Computed values

HSE06 predicts that P on O's site in amorphous GeO2 (mean over sites) (remark: this method missed its lab check; a learned potential made the glass; often inside a band) has a vertical (Franck–Condon) 0 → -1 transition level above the VBM of 5.24 eV and a vertical (Franck–Condon) 0 → -1 transition level below the CBM of -0.03 eV. HSE06 predicts that H at an interstitial site in amorphous Si4N2O5 (arithmetic mean over sites) (remark: this method missed its lab check in oxides; a learned potential made the glass; HSE06 spreads holes too much in silica; only 2 of 6 sites gave a value) has a vertical (Franck–Condon) -1 → 0 transition level above the VBM of 0.84 eV and a vertical (Franck–Condon) -1 → 0 transition level below the CBM of 4.80 eV.